Simulation summary

| formula | symmetry | case | theory | remark | result | experiment |
|---|---|---|---|---|---|---|
| Cd2I3Cl | No. 166 | (0001) in-plane biaxial strain of +1.6% | PBE+D3(BJ) | - | static dielectric constant 10.0 | - |
| SnPtS4 | No. 10 | (100) in-plane biaxial strain of -0.5% | PBE+D3(BJ) | - | mean atomic volume 20.0 A^3/atom | - |
| CoFe | Pm-3m | +1% uniaxial strain along [111] | RPBE | - | DOS near EF (about ±0.2 eV) 0.641 states/eV per atom; degree of spin polarisation around EF -55.55 %; max. atomic spin moment ms 2.890 Bohr magnetons | unstrained CoFe (Pm-3m): ordered moment 2.9 μB (for Fe) |
| L12 CuNi3 | - | P = 2 GPa | PBEsol | doubtful | DOS near EF (about ±0.2 eV) 1.162 states/eV per atom; degree of spin polarisation around EF -54.96 % | - |